Simulation summary

lithium bismuthate (LiBiO3) (R-3, no. 148) | SevenNet-l3i5 (machine-learned potential) | arithmetic mean of the Voigt and Reuss shear moduli: 16.61 GPa | isotropic Young's modulus in the Voigt–Reuss–Hill (VRH) scheme: 45.82 GPa | elastic stiffness constant C11: 154.5 GPa | elastic stiffness constant C12: 73.25 GPa | elastic stiffness constant C13: 22.58 GPa | elastic stiffness constant C33: 78.45 GPa
B4 magnesium oxide, lattice parameters set to ZnO values | PET-OMAD-S (machine-learned potential) | arithmetic mean of the Voigt and Reuss shear moduli: 49.32 GPa | isotropic Young's modulus in the Voigt–Reuss–Hill (VRH) scheme: 130.5 GPa | elastic stiffness constant C11: 199.8 GPa | elastic stiffness constant C12: 103.2 GPa | elastic stiffness constant C13: 77.65 GPa | elastic stiffness constant C33: 189.8 GPa; vs measured: unstrained MgO (Fm-3m): shear modulus 129 GPa (isotropic-solid value); unstrained MgO (cubic, Fm-3m): Young's modulus 320 GPa
ordered GeSe0.75S0.25 (Pm-3m, no. 221) | MACE-MPA-0 (machine-learned potential) | arithmetic mean of the Voigt and Reuss shear moduli: 33.61 GPa | isotropic Young's modulus in the Voigt–Reuss–Hill (VRH) scheme: 85.68 GPa | elastic stiffness constant C11: 159.7 GPa | elastic stiffness constant C12: 15.16 GPa | elastic stiffness constant C44: 18.98 GPa | Poisson's ratio νH in the Hill approximation: 0.275
Li2NbOsN6 (R-3, no. 148) | MACE-MPA-0 (machine-learned potential) | arithmetic mean of the Voigt and Reuss shear moduli: 40.75 GPa | isotropic Young's modulus in the Voigt–Reuss–Hill (VRH) scheme: 101.8 GPa | elastic stiffness constant C11: 102.3 GPa | elastic stiffness constant C12: 31.07 GPa | elastic stiffness constant C13: 55.08 GPa | elastic stiffness constant C33: 139.1 GPa